Calculated properties

formula & symmetry & functional & calculated E$_{gap}$ [eV] \\
\hline
Co$_3$In$_2$Ge$_2$ & C2/m, No. 12 & DFT-r2SCAN & 0.00 \\
CaMnTeO$_6$ & P-31c, No. 163 & DFT-HSE06 & 4.32 \\
Na3MnCr3S8 & R-3m & DFT-r2SCAN & 0.67 \\
KCuSe & P63/mmc & DFT-HSE06 & 1.35 \\
ZnGa$_4$As$_4$S & R3m, No. 160 & GW (G₀W₀@r²SCAN) & 1.55 \\
La$_6$Al$_2$GeS$_{14}$ & P3, No. 143 & DFT-HSE06 & 2.95 \\
FrRbAu2 & Amm2 & DFT-HSE06 & 0.14 \\
K$_3$Ac$_3$NpO$_8$ & R-3m, No. 166 & DFT-HSE06 & 2.91 \\
Ca2TeS & R-3m & DFT-HSE06 & 2.14 \\
Ag4HgSi2S7 & Cc & DFT-HSE06 & 2.03 \\
Y$_3$Ru$_2$Ge$_7$ & Cmmm, No. 65 & DFT-r2SCAN & 0.00 \\
MgNbRuAl & F-43m, No. 216 & DFT-HSE06 & 0.82 \\